Calculated properties

| Formula | System | Method | Remark | Fraction of drift momentum lost in surface scattering, 1 - p (0 if specular) | (ρ − ρ_bulk)·d per surface of a thick film [μΩ cm nm] | Diffuse surface scattering cross section per defect [Å²] | Added resistivity × thickness versus the clean surface, scaled to one defect per nm² [μΩ cm nm] |
|---|---|---|---|---|---|---|---|
| aluminum-terminated CsCl-type NiAl(111) surface after adsorption of one nitrogen atom per cell | simulation cell covering 128 Å² of surface | PBEsol + Boltzmann transport | the same calculation in r2SCAN missed its lab check on pure metals | 0.829 | 12.97 | 8.2 | 1.28 |